First-principles data

| Formula | Case | Method | Remark | E_seg relative to a substitutional site in bulk RuAl (negative if bound) [eV] |
|---|---|---|---|---|
| S substituting for Ru at the Σ5 (310)[001] symmetric tilt grain boundary in CsCl-type RuAl | substituting for Ru 0.6 Å from the boundary plane, one solute atom per 0.84 nm² | r²SCAN | not checked against measurements; the solute relaxes over 1 Å off that site | -0.86 |